Computed values

a-InGaZnO4, O atom (neighbours Ga at 1.85 Å (which has 4 O), Zn at 2.10 Å (4 O), Zn at 2.14 Å (5 O), In at 2.22 Å (4 O); 2.32 Å from the defect) at an O vacancy (charge 0; the missing O was bonded to 2 In, 1 Ga and 1 Zn; nearest metals In at 2.0 Å, In at 2.1 Å, Ga at 2.4 Å, Zn at 2.4 Å and In at 3.2 Å), 1 eV broadening, energy scale calibrated to ZnO's measured peak | r2SCAN with half a core hole (remark: such values missed their lab check; a learned potential made the glass) | onset of the O K-edge absorption (where the cross-section reaches 0.25 Mb): 531.72 eV | centroid of the O K-edge absorption (over 528 to 548 eV): 538.47 eV | peak energy of the O K-edge absorption (1st of 3 peaks): 535.0 eV | peak energy of the O K-edge absorption (2nd of 3 peaks): 538.4 eV | peak energy of the O K-edge absorption (3rd of 3 peaks): 542.6 eV